Simulation summary

PBEsol gives diffusion of the Nb_Sn-Vac_Sn complex in rutile tin(IV) oxide (path: the lowest for long-range travel along one line, charge -3) (remark: not checked against measurements) a migration barrier of 3.52 eV, a migration volume (positive if pressure raises the barrier) of -0.2 Å³, a slope of the migration barrier with tensile biaxial strain in the (001) plane of -25 meV/%, a slope of the migration barrier with tensile strain under uniaxial stress along [100] (minimum over orientations) of -104 meV/% and a slope of the migration barrier with tensile strain under uniaxial stress along [100] (maximum over orientations) of 94 meV/%.
r2SCAN ΔSCF on r2SCAN+rVV10 geometries gives an S atom (bonded to O and 2 Cl) of intact adsorbed SOCl2 on amorphous HfO₂ surface at a coverage of 6.7 OH per nm² (coverage 0.84 per nm²) (remark: its lab check passed, but had no case like this; one small patch, and a learned potential made the glass; at best metastable, as a reacted form is lower; less sure, as electrons probably drifted into a level that the hole pulls down) a core-level S 2p3/2 binding energy (from the vacuum level of the adsorbate-free surface, calibrated to one measured line) of 172.37 eV.
optB88-vdW//rev-vdW-DF2 gives NH₃ on Cl-precovered Rh(211) (5.6 Cl/nm²) (1.07 nm² cell) (remark: the same calculation in rev-vdW-DF2 missed its lab check on clean surfaces) an adsorption energy (negative if bound) of -1.44 eV and a change in adsorption energy from the clean surface (positive if weaker) of -0.24 eV.
B3LYP-D4/C-PCM gives the breaking of the Si–N bond by aqueous H₃PO₄ plus H₃O⁺ in a Si(OSiH₃)(NH₂)₂-NHSiH₃ cluster representing silicon oxynitride (3 further explicit waters, etchant at 1 mol/L, its parts already together, associative path) (remark: this method missed its lab check; probably overstates the barrier, as another protonated group would leave first; ωB97M-V's Si-N barriers are far below those from measured etch rates) a Gibbs energy rise at 25 °C (between the two points that set ωB97M-V's barrier) of 48.4 kJ/mol.